DFT results

SrAl2TiO6 (P4/mmm) | GGA-PBEsol (remark: doubtful: it includes the strain energy of another functional's geometry) | E_form: -2.92 eV/atom
orthorhombic Cu6STe5 (Pmm2) | r²SCAN (remark: doubtful: it includes the strain energy of another functional's geometry) | E_form: -0.06 eV/atom
orthorhombic GaB3N3P (Pmm2) | PET-OMat-S+D3(BJ) (machine-learned potential) | E_form: -0.38 eV/atom
tetragonal Ba2AlSbO6 (P4/mmm) | MACE-MPA-0 (machine-learned potential) | E_form: -2.52 eV/atom
trigonal SnReS2Te2 (P3m1) | rev-vdW-DF2 | E_form: -0.08 eV/atom
SrHfCo2Ga10 (Pmmm) | GGA-PBEsol (remark: doubtful: it includes the strain energy of another functional's geometry) | E_form: -0.34 eV/atom
Cd6S3SeTe2 (P3m1) | GGA-PBE | E_form: -0.53 eV/atom
Pb2Zn2S3Se (P3m1) | PET-OMat-S (machine-learned potential) | E_form: -0.54 eV/atom